Calculations on Sc2FeAl3 in R-3m with DFT-r2SCAN yield an unscreened Drude plasma frequency ħω_p of 4.23 eV, a lowest principal unscreened plasma frequency of 4.03 eV, a first (lowest) plasmon energy of 15.64 eV, a percentage of solar radiation absorbed by an opaque slab of 44 %, a luminous transmittance of a 10 nm thick film of 26 % and a width of the hyperbolic region of 0.00 eV. Calculations on AgIn$_3$Se$_5$ in P1 with DFT-r2SCAN yield a r2SCAN band gap before spin-orbit correction of 0.91 eV.